{"formula": "ThMoC2 (thorium molybdenum carbide)", "sg": "Pnma, no. 62", "case": "(1 0 2)-oriented surface", "xc": "DFT (r2SCAN)", "surface energy [J/m2]": 1.82}